First-principles data

amorphous Si3N4 with 4.3 NH2 and 4.3 NH per nm², Ga atom (bonded to 3 C, and to N of the surface) of intact adsorbed GaEt3, coverage 0.86 per nm² / PBEsol ΔSCF on r2SCAN+rVV10 geometries (remark: not checked against measurements; one small patch, and a learned potential made the glass; the surface is metastable, as it has a lower form) / core-level Ga 2p3/2 binding-energy shift (relative to Ga bonded to 3 C in gaseous GaEt3): -2.74 eV
bare GaN(10-10), surface Ga atom (bonded to 4 N, and to Mo of the adsorbate; 1.2 Å below the adsorbate-free surface's top heavy atom) beside the adsorbed product of the step MoO2Cl2 → MoO2Cl* + Cl*, coverage 1.01 per nm² / HSE06 ΔSCF on r2SCAN+rVV10 geometries (remark: its lab check passed, but had no case like this; the product may have lower forms) / Ga 2p3/2 core-level shift with respect to the substrate line: 0.57 eV
pristine GaAs (110) facet, surface Ga atom (bonded to 3 As, and to O of the adsorbate; 0.4 Å below the adsorbate-free surface's top heavy atom) beside intact adsorbed acetylacetone (enol), adsorbed at an areal density of 0.74/nm² / r2SCAN ΔSCF on r2SCAN+rVV10 geometries (remark: its lab check passed, but had no case like this) / Ga 2p3/2 core-level shift with respect to the substrate line: 0.20 eV / initial-state contribution to the Ga 2p3/2 core-level shift relative to the substrate peak: -0.18 eV / screening component of the substrate-referenced gallium 2p3/2 binding-energy shift: 0.38 eV
am-InGaZnO<sub>4</sub> with a surface OH concentration of 6.9 per nm², Ga atom (in CH3Ga; bonded to C, and to 3 O of the surface) of the adsorbed product of the step O-H* + O-GaMe2* → (O)2GaMe* + CH4 (earlier: GaMe3 binds at O-H and loses Me as CH4), adsorbed at an areal density of 0.86/nm² / PBEsol ΔSCF on r2SCAN+rVV10 geometries (remark: its lab check passed, but had no case like this; one small patch, and a learned potential made the glass; the surface is metastable, as it has a lower form; the product may have lower forms) / Ga 2p3/2 core-level shift with respect to the substrate line: 0.45 eV